We ran PET-OMat-S (machine-learned potential) on Rb2MnFeC6N6 (Fm-3m) (+0.5% [111] uniaxial strain) and found that its E(ε) − E(0) is -0.002 meV per atom and its tension-positive uniaxial stress is 0.046 GPa.
We ran LDA+SOC on AuBe5-type UNi5 ((111) biaxial strain, ε = +1.5%) and found that its E(ε) − E(0) is 5.982 meV per atom and its ⟨σ_∥⟩ (tension positive) is 5.275 GPa.
When YTiF6 (Fm-3m) ((110) biaxial strain, ε = -1%) is calculated with PET-OMat-S (machine-learned potential), the E(ε) − E(0) is 1.520 meV per atom and the ⟨σ_∥⟩ (tension positive) is -1.349 GPa.
We ran r²SCAN on ordered HgSe0.8Te0.2 (P3m1) (-0.5% [0001] uniaxial strain) and found that its E(ε) − E(0) is 0.148 meV per atom and its tension-positive uniaxial stress is -0.297 GPa.